DFT results

1. Cu$_2$BaAs$_2$ in I4/mmm, under 20 GPa pressure: PBEsol mean atomic volume 16.3 Å^3/atom
2. RbFeTe2 in C2/c: PBE (remark: doubtful) average electron effective mass 2.38 m_0
3. SnMg$_2$GeN$_4$ in Pc, (001) plane strained biaxially by +2%: PBEsol distance from N to its farthest first-shell neighbor 2.134 Å, out-of-plane strain normal to (001) -1.529 %
4. Ni$_3$Sb$_4$O$_6$F$_6$ in I$\bar{4}$3m: PBE+U highest spin moment of any atom 1.830 Bohr magnetons
5. Ga$_3$InP$_3$As in P3m1: HSE06 calculated bandgap energy 1.40 eV
6. SiGe$_3$O$_8$ in C2, (010) plane strained biaxially by -2.4%: PBE average electron effective mass 0.51 m_0
7. GaAgCaSb$_2$ in P3m1: MACE-MPA-0 (machine-learned potential) mean atomic volume 27.9 Å^3/atom
8. cubic perovskite AlLaO$_3$, (001) plane strained biaxially by -1.5%: PBEsol calculated bandgap energy 3.12 eV [experiment: unstrained AlLaO3 (perovskite, R-3c): band gap 5.6 eV]